First-principles data

Crystal	Space group	Method	Remark	Energy of formation [eV per atom]
MoCo2PtSi5	Cm, no. 8	DFT-LDA	doubtful: it includes the strain energy of another functional's geometry	-0.5
TaPd7	I4/mmm, no. 139	optB86b-vdW	doubtful: it includes the strain energy of another functional's geometry	-0.3